Computed values

| Formula | Space group | Functional | Volume [Å^3/atom] |
|---|---|---|---|
| La2BeGeO6 | Fm-3m | HSEsol | 10.3 |